{"formula": "NaHTeO4", "sg": "P21/c", "xc": "SevenNet-l3i5 (machine-learned potential)", "formation energy per atom [eV/atom]": -1.09}